Simulation summary

2H-tantalum disulfide [No. 194]; DFT-LDA; density of states within about 0.2 eV of the Fermi energy 0.766 states/eV per atom
orthorhombic ordered Hf$_{0.25}$Ti$_{0.75}$N [No. 65], under +1% of biaxial strain in the (001) plane ({110} on the underlying cubic axes); r2SCAN meta-GGA; density of states within about 0.4 eV of the Fermi energy 0.415 states/eV per atom
orthorhombic CsHgSbSe$_{2}$S [No. 36]; DFT-LDA; enthalpy of formation -0.6 eV per atom
orthorhombic Fe$_{2}$PtNi$_{9}$ [No. 65]; EAM (force field); isotropic shear modulus μ (Hill approximation) 72.40 GPa; Hill-averaged Young's modulus 191.4 GPa; VRH Poisson's ratio 0.322
CoNiSi2 [P21], (001) surface, 4.5 Å film; revPBE; theoretical electronic band gap 0.0 eV
W3MoSe4Te4 [P3m1], Br substituting for Se (site 3 of 4), 1 in 12; DFT-LDA (remark: doubtful); net μ$_{spin}$ per cell 0.320 μB; largest local magnetic moment (spin contribution) 0.061 μB
4H-SnS2 [P63mc], sheet, 1 layer; r2SCAN+D3(BJ); E$_{vac}$ − E$_{VBM}$ 7.1 eV; vs experimental value: SnS2 (P-3m1): ionisation energy = 6.44 eV (single crystal, 300 K, slight surface contamination, possible band bending, XPS)
orthorhombic ordered CuHg$_{0.5}$Zn$_{0.5}$ [No. 47]; DFT (PBEsol); lattice constant a 2.981 Å; b 3.018 Å; length of lattice vector c 6.224 Å; D$_{calc}$ 11.65 g cm⁻³; nearest-neighbor distance averaged over all atoms 2.572 Å; minimum nearest-neighbour distance 2.508 Å
rutile germanium dioxide, (110) facet, 6.3 Å film; revPBE+D3; E$_{vac}$ − E$_{VBM}$ 7.9 eV
dhcp Al [P63/mmc], (0001) surface, 11.8 Å film; SCAN; WF 4.1 eV; vs experimental value: Al (Fm-3m): work function = 4.2 eV (average value)
hexagonal ordered GaTe$_{0.5}$Se$_{0.5}$ [No. 187]; PBE+D3(BJ); lattice constant a 3.934 Å; length of lattice vector c 16.28 Å; D$_{calc}$ 5.266 g cm⁻³; nearest-neighbor distance averaged over all atoms 2.511 Å; mean interatomic distance between gallium and its 4 nearest neighbouring atoms 2.546 Å
Bi1 Ge1 Sb1 Te4 [R3m, rhombohedral], isolated sheet, 1L nanosheet; vdW-DF-C09 (remark: doubtful: it includes the strain energy of another functional's geometry); enthalpy of formation -0.1 eV per atom
rhombohedral ordered In$_{0.5}$Al$_{0.5}$P$_{0.5}$As$_{0.5}$ [No. 160], As$_{In}^{×}$, 28-atom cell, from the pure elements; DFT (PBEsol); E$_{form}$ 1.7 eV
wurtzite boron nitride, (10$\bar{1}$0) facet, 6.6 Å film; DFT-LDA; E$_{vac}$ − E$_{VBM}$ 6.0 eV
orthorhombic CdZn$_{2}$O$_{3}$ [No. 36], V$_{Cd}^{×}$, 24-atom cell; DFT-LDA (remark: doubtful: the moment doesn't fit the electron count, so bands are partly filled on this k-mesh); net μ$_{spin}$ per cell 1.754 μB; largest local magnetic moment (spin contribution) 0.431 μB
FeB-type hafnium monosilicide, (001) facet, 12.9 Å film; PET-OMat-S (machine-learned potential); surface energy σ 2.2 J/m²